trigonal WAlN₂ (P3m1), Co_Al defect, with 25% cobalt by GGA-PBEsol -> density of states within about 0.4 eV of the Fermi energy 0.485 states/eV per atom